{"compound": "Pt2Cu", "system": "(0001) film, about 13 Å thick, with Pd for the outermost Pt", "method": "DFT (LDA)", "work function φ [eV]": 5.6}
{"compound": "rhombohedral GST-124", "space_group": "R3m, rhombohedral", "system": "Pd-on-Ge substitution, site fraction 1/7", "method": "TASK", "remark": "doubtful: the moment doesn't fit the electron count, so bands are partly filled on this k-mesh", "total spin magnetic moment of the cell [μB]": 1.75, "largest on-site spin moment [μB]": 0.443}
{"compound": "Sc3Pd7", "space_group": "C2/m", "system": "(100) surface, 7.0 Å film", "method": "WC", "remark": "doubtful: it includes the strain energy of another functional's geometry", "γ_surf [J/m²]": 1.7}
{"compound": "hexagonal intermetallic Sc3CoIn", "space_group": "P6_3/mmc, hexagonal", "method": "GAM", "remark": "doubtful: it includes the strain energy of another functional's geometry", "formation enthalpy [eV/atom]": 0.0}
{"compound": "orthorhombic bismuth selenide chloride", "space_group": "Pnma, orthorhombic", "method": "MACE-MPA-0 (machine-learned potential)", "atomic volume [Å^3/atom]": 30}
{"compound": "intermetallic Au2Ag8Zn", "system": "film, in (001) orientation,, about 12 Å thick, orientation given in the ordered crystal's axes, with cadmium in place of the outermost silver", "method": "DFT-PBEsol", "work function φ [eV]": 4.2}
{"compound": "monoclinic silver chromium tin sulfide Ag2Cr2SnS6", "space_group": "C2/m, monoclinic", "system": "(1 1 0) surface plane, t_film = 10.3 Å", "method": "DFT-PBEsol", "largest on-site spin moment [μB]": 2.776}
{"compound": "tetragonal tantalum vanadium oxide Ta2VO6", "space_group": "P4_2/mnm, tetragonal", "system": "(1 0 0) surface plane, t_film = 7.1 Å", "method": "r2SCAN+rVV10", "remark": "not the ground state", "VBM depth below vacuum [eV]": 4.7}
{"compound": "orthorhombic intermetallic Nb6Mo5Mn", "space_group": "Immm, orthorhombic", "method": "SevenNet-l3i5 (machine-learned potential)", "wavenumber of the lowest-lying optical phonon at the Brillouin zone centre (negative if imaginary) [1/cm]": 82.13}
{"compound": "tetragonal hafnium niobium titanium carbide HfNbTi3C5", "space_group": "I4mm, tetragonal", "system": "(1 1 0) surface plane, t_film = 6.6 Å", "method": "HSE12s", "work function φ [eV]": 3.9}
{"compound": "tetragonal intermetallic CoPt2Cu", "space_group": "P4/mmm, tetragonal", "system": "(1 1 0) surface plane, t_film = 5.7 Å", "method": "HLE17", "mean density of states in a window of roughly ±0.2 eV centred on EF [states/eV per atom]": 0.487, "spin polarization near EF [%]": -55.39, "largest on-site spin moment [μB]": 2.193}
{"compound": "hexagonal MoW3Se4Te4", "space_group": "P-6m2, hexagonal", "system": "neutral Mo on the W site (next to 3 Se and 3 Te), 48-atom supercell, elemental reference states", "method": "LAK", "remark": "doubtful: it includes the strain energy of another functional's geometry", "formation enthalpy [eV]": -0.6}
{"compound": "monoclinic Co3Si2Ge2", "space_group": "Cm, monoclinic", "method": "DFT-PBEsol", "formation enthalpy [eV/atom]": -0.3}
{"compound": "Sc2InF7", "space_group": "Cmmm", "system": "Hf substituting for Sc, 1 in 8", "method": "DFT-r2SCAN", "calculated width of the largest electronic gap close to EF [eV]": 4.098, "calculated HOMO-LUMO gap [eV]": 0.000}
{"compound": "intermetallic IrCu", "system": "film, in (100) orientation,, approximately 11 Å thick, {111} in cubic notation", "method": "TASK", "mean density of states in a window of roughly ±0.2 eV centred on EF [states/eV per atom]": 1.122}
{"compound": "orthorhombic rubidium iron telluride RbFe2Te3", "space_group": "C222_1, orthorhombic", "system": "Co-on-Fe substitution, site fraction 1/8", "method": "DFT-HSE06", "remark": "doubtful: the cells may differ in a second way, such as a distortion that only some of them made, so their differences needn't come from the stated change", "mean density of states in a window of roughly ±0.4 eV centred on EF [states/eV per atom]": 0.009}